Calculated properties

Calculations on a tetragonal AlAu(101) slab (space group P4/nmm, No. 129) (8.8 Å thin film) with r2SCAN+SOC yield a work function of 4.35 eV.
With DFT-PBEsol, we obtain for a monoclinic TiSiNbGe3(100) slab (space group C2, No. 5) (4.3 Å thin film) a surface energy of 1.44 J/m2.
Calculations on the (11-20) surface of Y2InP (space group R-3m) (7.7 Å film) with DFT-PBEsol yield a density of states within about 0.2 eV of the Fermi level of 0.704 states/eV per atom.
Calculations on a rhombohedral GeSi3C(11-20) slab (space group R-3m, No. 166) (5.4 Å thin film) with HISS yield a calculated band gap of 0.00 eV.
With PET-MAD-S 1.6 (machine-learned potential), we obtain for trigonal K2RbI3 (space group P-3m1, No. 164) a volume of 46.3 Å³/atom.
With MS0, we obtain for a rhombohedral PbSrSe2(11-20) slab (space group R-3m, No. 166) (6.5 Å thin film) an ionization energy of 3.88 eV.
Calculations on a rhombohedral ordered In0.75Ga0.25As0.25Sb0.75(11-20) slab (space group R3m, No. 160) (6.7 Å thin film) with hybrid DFT (HSE06) yield a calculated smallest direct gap of 1.055 eV.
With r2SCAN+D3(BJ)-ATM+SOC, we obtain for a neutral Cu antisite on the Al site (8-fold site) in orthorhombic Al3Cu2Sr (space group Cmcm, No. 63) (periodic cell with 24 atoms) a density of states within about 0.4 eV of the Fermi level of 0.305 states/eV per atom.
With rev-vdW-DF2, we obtain for A15 PdTi3 a density of states within about 0.4 eV of the Fermi level of 1.336 states/eV per atom.
Calculations on Ni replacing Pd in cubic Au7Pd (space group Fm-3m, No. 225) (1 of 4 replaced) with DFT (r2SCAN) yield a lattice constant a of 8.169 Å, a mean distance from the doped site to its 12 nearest neighbours of 2.853 Å and a change in volume per atom of -0.642 %.
With DFT (r2SCAN), we obtain for tetragonal HfGe2BiO8 (space group I-4m2, No. 119) a density of states within about 0.4 eV of the Fermi level of 0.139 states/eV per atom.
Calculations on a tetragonal AuRu4Sc5(110) slab (space group P4/mmm, No. 123) (9.1 Å thin film) with hybrid DFT (HSE06) yield a work function of 3.96 eV.
With DFT-PBEsol, we obtain for monoclinic PtCa2Si (space group P2_1/m, No. 11) a bulk modulus of 49 GPa.
With DFT (LDA), we obtain for a neutral Cu-site vacancy (next to 9 Cu and 3 Rh) in rhombohedral Cu5Rh (space group R32, No. 155) (periodic cell with 24 atoms) a density of states within about 0.4 eV of the Fermi level of 0.561 states/eV per atom.
Calculations on an orthorhombic CuAuBa2(010) slab (space group Amm2, No. 38) (11.3 Å thin film) with DFT-PBEsol yield a calculated band gap of 0.00 eV.
With hybrid DFT (HSE06), we obtain for Br replacing S (next to 1 Ga and 2 In) in monoclinic GaInS2Se (space group Cm, No. 8) (1 of 12 replaced) a calculated widest gap near the Fermi level of 1.071 eV and a calculated gap between filled and empty levels of 0.000 eV.
Calculations on an orthorhombic CdNaAs(010) slab (space group Pnma, No. 62) (8.9 Å thin film) with WC yield an ionization energy of 3.71 eV.
Calculations on W2TiVO8 (space group Imm2) with DFT-PBEsol yield a density of states within about 0.4 eV of the Fermi level of 0.509 states/eV per atom.
With DFT-PBEsol, we obtain for rhombohedral TaAlTiNaO6 (space group R3, No. 146) a transverse speed of sound in a polycrystal of 3.602 km/s and an elastic Debye temperature of 528.7 K.
With hybrid DFT (HSE06), we obtain for a neutral Te interstitial in rhombohedral LuCsTe2 (space group R-3m, No. 166) (relative to the pure elements, supercell of 28 atoms) (remark: doubtful: it includes the strain energy of another functional's geometry) a defect formation energy of 1.63 eV.
Calculations on S replacing O (4-fold site) in orthorhombic BiMg2AsO6 (space group Cmcm, No. 63) (1 of 24 replaced) with DFT (LDA) yield a calculated widest gap near the Fermi level of 2.698 eV and a calculated gap between filled and empty levels of 2.698 eV.
Calculations on the (001) surface of RuRhTe4 (space group P21/c) (12.8 Å film) with vdW-DF3-opt1 yield a work function of 4.74 eV.
Calculations on a tetragonal AlBaGeF(101) slab (space group P4/nmm, No. 129) (3.9 Å thin film) with DFT (r2SCAN) yield a surface energy of 0.65 J/m2.
Calculations on a tetragonal BiSnCu2Au2(100) slab (space group I4mm, No. 107) (8.4 Å thin film) with AM05 yield a calculated band gap of 0.00 eV.
With hybrid DFT (HSE06), we obtain for a hexagonal Cr2Mo(10-10) slab (space group P6_3/mmc, No. 194) (4.1 Å thin film) a work function of 4.58 eV.
With PET-OMAD-S (machine-learned potential), we obtain for Sn replacing Ti in monoclinic ordered Zr0.5Ti0.5Te2 (space group P2/m, No. 10) (1 of 4 replaced) (remark: doubtful: it includes the strain energy of another functional's geometry) a substitution energy of 2.15 eV.
With LAK, we obtain for a neutral O interstitial in YAl6 (space group P4/nbm) (28-atom cell, Al-rich) (remark: doubtful: it includes the strain energy of another functional's geometry) a defect formation energy of -3.58 eV.
With r2SCAN+rVV10, we obtain for a hexagonal Ni3ZrGe2(10-10) slab (space group P6_3/mmc, No. 194) (6.8 Å thin film) a work function of 4.70 eV.
Calculations on Cu substituting for Pd in Y2PdGa (space group P21/m) (1 in 8) with DFT (r2SCAN) yield a substitution energy of 1.34 eV.
With DFT-PBEsol, we obtain for a tetragonal CoTi2(100) slab (space group I4/mmm, No. 139) (11.8 Å thin film) a mean distance to the nearest neighbour of 2.488 Å, a distance between the film's outermost nuclei of 10.24 Å and a shortest distance between two atoms of 2.398 Å.
With TASK, we obtain for a trigonal GaSrSiH(11-20) slab (space group P3m1, No. 156) (4.2 Å thin film) an electron affinity of 2.60 eV.
Calculations on a neutral Si-site vacancy (next to 1 C) in orthorhombic Sn2Si2CGe3 (space group Cmm2, No. 35) (periodic cell with 32 atoms) with DFT-PBEsol yield a density of states within about 0.4 eV of the Fermi level of 0.266 states/eV per atom.